DFT results

crystal, system, theory, remark, result
"wz-AlN:Mg,Ta with 25% Mg and 12.5% Ta as percentages of all cation sites", "(0001) film, -3% biaxial strain, one Al30Mg12Ta6N48 SQS", LDA, the same calculation in HSE06 missed its lab check, computed band gap (counting any defect levels) 1.41 eV
wurtzite AlN with Lu on 8.33% of the cation sites, "stress-free, one quasi-random Al44Lu4N48 cell", HSE, this method missed its lab check, computed band gap (counting any defect levels) 5.16 eV
"orthorhombic Pca2₁ HfO2 with Zr on 50% of cation sites, the dopants ordered in consecutive neighbouring cation planes perpendicular to the polar phase's a axis", "Hf16Zr16O64 cell at zero stress, most favorable ferroelectric switching path found without constraints in 32 formula units", HSE06 on r²SCAN+rVV10 geometries, -, computed band gap (at the transition state) 5.56 eV
HfO2 with the monoclinic P21/c structure and dual cation substitution by Gd (3.12%) and Ta (3.12%), "zero pressure, one Hf30GdTaO64 SQS", HSE06 on r²SCAN+rVV10 geometries, not checked against measurements; 4f levels left out, computed band gap (counting any defect levels) 5.27 eV
tetragonal (P42/nmc) ZrO2 with Gd on 6.25% of the cation sites and compensating vacancies on 1.56% of the O sites, "clamped to the polar phase's (001) plane at -1% biaxial strain, in its own lowest orientation, one quasi-random Zr30Gd2O63 cell", GGA-PBEsol, not checked against measurements; 4f levels left out, computed band gap (counting any defect levels) 3.98 eV
"wz-GaN:Ca,Zr with 12.5% Ca and 12.5% Zr as percentages of all cation sites", "fully relaxed, one Ga36Ca6Zr6N48 SQS, lowest unconstrained polarization switching pathway found for 48 f.u.", HSE06 on r²SCAN+rVV10 geometries, -, computed band gap (at the transition state) 2.39 eV
rutile TiO2 with 2 Sc for Ti and 1 O vacancy in 8 formula units, "lowest arrangement found, (110) film at 0% biaxial strain, space group Imm2", HSE06 on r²SCAN+rVV10 geometries, not checked against measurements; for one orientation of the dopants, computed band gap 3.93 eV
polar orthorhombic ZrO2 (space group 29) with cation-site In at 6.25% and compensating O vacancies on 1.56% of the O sublattice, "(111) film, -2% biaxial strain, one Zr30In2O63 SQS", HSE06 on r²SCAN+rVV10 geometries, not checked against measurements, computed band gap (counting any defect levels) 4.97 eV
"In/Ta-codoped HfO2 in the antipolar Pbca phase, 12.5 cation% In and 12.5 cation% Ta", "zero pressure, one Hf24In4Ta4O64 SQS", HSE06 on r²SCAN+rVV10 geometries, not checked against measurements, computed band gap (counting any defect levels) 5.20 eV
5-layer stack of BN in Ab Bc Ab Bc Cb stacking, "stacking listed bottom to top, anions in uppercase", r²SCAN+rVV10, not checked against measurements, computed band gap 4.81 eV
"silicon-doped ZrO2, monoclinic P21/c polymorph, 18.8% cation-site doping", "zero pressure, one Zr26Si6O64 SQS", r²SCAN, not checked against measurements; the monoclinic phase is strongly distorted; a more distorted form of the stress-free monoclinic phase is lower, computed band gap (counting any defect levels) 3.78 eV
12.5 cat.% Al + 6.25 cat.% Ti co-doped tetragonal Hf0.5Zr0.5O2 (P42/nmc) with compensating O vacancies on 3.12% of O sites, "zero pressure, one Hf13Zr13Al4Ti2O62 SQS", GGA-PBEsol, not checked against measurements, computed band gap (counting any defect levels) 3.10 eV